Rh(C<sub>2</sub>H<sub>4</sub>)<sub>2</sub>(acac) adsorbed on the Rh(211) surface, acac: acetylacetonate by rev-vdW-DF2 → zero-point energy change on adsorption -0.08 eV, net Bader charge on the adsorbate -0.26 e, work function change on adsorption (one adsorbate per 1.78 nm²) -0.84 eV, highest harmonic wavenumber of the adsorbate 3114 cm-1
Mo (bcc) grain boundary (Σ3, twist, (110) plane) with F solute, Γ = 1/0.84 atoms/nm² by r²SCAN (remark: this method missed its lab check) → segregation energy from a substitutional site in bulk Mo (negative if bound) (most stable site) -0.83 eV
tetragonal (P42/nmc) Hf0.25Zr0.75O2 with uncompensated vacancies on 6.25% of the O sites, stress-free, one quasi-random Zr24Hf8O60 cell by r²SCAN (remark: the same calculation in r2SCAN+rVV10 missed its lab check) → energy relative to the polar Pca21 phase 27.7 meV per formula unit
bare Cu(111), reaction Hf(NEtMe)4 → C12H31HfN4* + H* (by C-H scission; Hf(NEtMe)4 = tetrakis(ethylmethylamido)hafnium) at a full inhibitor layer of 3-hexyne (bound by hexyne → C6H9* + ½ H2; 2.7 per nm²), 1.48 nm² cell, gas at 10 Pa by transition-state theory on r2SCAN+rVV10 (remark: not checked against measurements; a product has no bond to the surface, and might desorb; an unconfirmed saddle; the inhibitors move aside, over an unknown barrier; with estimated vibrations) → log10 of the reverse rate constant in s⁻¹ (250 °C) 11.3